Compound	Symmetry	Theory	Net moment [μB/atom]
sulfur(II) chloride	P-421m	r2SCAN+rVV10	0.00
NaBaFeH7	Pmn21	r²SCAN	0.00
RbHgScSe3	Cmcm	r2SCAN+rVV10	0.00
BaPtH4	Immm	r2SCAN+rVV10	0.00
K2ZnOS	Ima2	r²SCAN	0.00
Zr3Re2In	P4/mmm	r²SCAN	0.00
ScZrSi2	Amm2	r²SCAN	0.00
Li4BaCu2	P4/mmm	r²SCAN	0.00
Cs2TlSbI6	I4/m	r2SCAN+rVV10	0.00
Rb2AgInF6	I4/m	HSE	0.00
Re2AlSi	P4mm	r²SCAN	0.00
NaAlSi	P4/nmm	r²SCAN	0.00
KTlI2	P4/mmm	r2SCAN+rVV10	0.00
Ge2Sb2Te3Se2	P-3m1	vdW-DF-cx	0.00
Rb4WRe2O12	P-3m1	r²SCAN	0.00
CsRb(N3)2	R-3m	r²SCAN	0.00
ScPdP	F-43m	r2SCAN+rVV10	0.00
GeBrCl	Pmn21	optB88-vdW	0.00
Ti3Mo4B8C2	Immm	r²SCAN	0.00
Ca3NiN	Pm-3m	r²SCAN	0.00
Li2CuAl2	I41/amd	GGA-PBEsol	0.00
BeGeF4	Pmn21	GGA-PBEsol	0.00
RuPdP4	P21	r2SCAN+rVV10	0.00
NaAlTe2	I4/mcm	r²SCAN	0.00